compound  symmetry  system  method  result  observed
AlTa2O6  P4_2/mnm  -  r2SCANh  calculated Eg (direct) 1.49 eV; calculated band gap including spin-orbit coupling 1.40 eV; density 8.42 g/cm³; energy relative to competing phases 33 meV atom⁻¹  -
LiTiSe2  P-3m1  -  DFT-LDA  formation enthalpy -1.3 eV atom⁻¹  -
Zn2InSbO6  R3  -  HSE06 hybrid DFT  κ_lat (a axis, 300 K, HSE06 BTE) 5.08 W/(m K); b-axis lattice thermal conductivity at 300 K (HSE06, phonon BTE) 5.08 W/(m K); HSE06 κph(300 K) along the crystallographic c axis from the Peierls–Boltzmann equation 4.85 W/(m K); Λ50 at 300 K (phonon BTE, HSE06) 36.7 nm; directionally averaged lattice thermal conductivity κL of the isotopically pure crystal at 300 K from the HSE06 phonon BTE 5.04 W/(m K); HSE06-BTE ratio of four-phonon to total scattering for heat-conducting modes at T = 300 K 12.0 %  -
beta-V2O5  -  -  Boltzmann equation in r2SCAN+rVV10  off-diagonal share of the lattice thermal conductivity at 300 K from r2SCAN Boltzmann transport 7.36 %; r2SCAN Boltzmann-transport lattice thermal conductivity anisotropy (highest/lowest direction) at 300 K 5.31; r2SCAN BTE phonon thermal conductivity κph in the direction of poorest heat conduction at 300 K 2.20 W/(m K); average relative linewidth ⟨Γ/ω⟩ at 300 K from the r2SCAN phonon Boltzmann equation 2.31 %; average lattice thermal conductivity at 300 K (r2SCAN+rVV10) 6.86 W/(m K)  V2O5 (Pmmn): thermal conductivity 4.4 W/(m K) (298 K)
AgBiO2  P2_1/m  -  HSE06 hybrid DFT  calculated energy band gap 2.2 eV  -
rhombohedral Sb2Te3  -  temperature: 300  r2SCAN+D4  lattice thermal conductivity along the c axis at 300 K (BTE, r2SCAN) 0.61 W/(m K)  thermal conductivity 1.6 W/(m K) (single crystal, 2.1e+20 carriers per cm³, along c, 300 K, p-type)
Hf2ZnC  P6_3/mmc  (10-10) slab  r2SCAN meta-GGA  surface energy σ 1.6 J/m^2  -
tetragonal W5Si3  -  -  r2SCAN meta-GGA  density 14.58 g/cm³; energy relative to competing phases 20 meV atom⁻¹; cohesive energy 6.89 eV atom⁻¹; electronic density of states at the Fermi level N(EF) 0.46 per eV per atom  density 14.4 g/cm³ (298 K)